First-principles data

We ran DFT (r2SCAN) on a regular Hf-O bond near the interface of amorphous-SiO2-supported orthorhombic Hf0.5Zr0.5O2(100) (0.2 Å into the orthorhombic Hf0.5Zr0.5O2 from interface 1, total charge 0, reaction: among the atoms of Hf-O + HF, a step that breaks Zr-O, Hf-O, Hf-O, Hf-O, Si-O and F-H and forms Zr-O, Hf-O, Hf-O, Si-F and O-H) (remark: one path at one site in one model; an end point may not be fully relaxed; not checked against measurements) and found that its IS energy referenced to the separated reactants, neutral site and gas-phase HF is -0.45 eV.